Computed values

We ran ωB97M-V//ωB97X-D3(BJ) on CHF2I⁻(g, loosely bound complex) → CF2I(g) + H⁻(g) (remark: not checked against measurements) and found that its ΔE of dissociation at 0 K is 4.56 eV.

We ran HSE06 ΔSCF on an O atom (bonded to 2 Hf at 2.04 to 2.17 Å and 1 In at 2.32 Å; 0.3 Å into the amorphous In2O3 from the interface) in a stack of all-amorphous HfO2-on-In2O3 stack (remark: atoms' shifts narrowly missed their lab check; one small model of the interface) and found that its O 1s BE shift (reference: mean peak position inside the amorphous In2O3 film) is -0.24 eV.

We ran RPBE//rev-vdW-DF2 on SiCl2I2(ads) on PtSi(011) (b < a < c setting) with outermost Si layer (remark: the same calculation in rev-vdW-DF2 missed its lab check; a pose with a barely broken bond is lower; some starts fell apart, so it may be short-lived) and found that its ΔE_ads (negative for stable adsorption) is 0.30 eV and its E_form using HCl, SiH4, HI and H2 gases as references is -2.20 eV.

We ran DD-r2SCAN on a chromium substitutional on silicon (Cr(Si)) in beta-silicon nitride in P63/m (net spin moment: 3 μB for charge -1, 4 μB for charge -2) and found that its (1−/2−) defect level above the top of the valence band is 4.65 eV and its (1−/2−) defect level below the bottom of the conduction band is 2.30 eV.